cesium bismuthide (Cs3Bi) (No. 225) was studied in HSE06+D3(BJ), where its calculated smallest direct gap equals 1.177 eV.
Within r²SCAN, wurtzite indium phosphide (No. 186) is found to have a lowest optical phonon at the zone centre (negative if imaginary) of 56.25 cm⁻¹.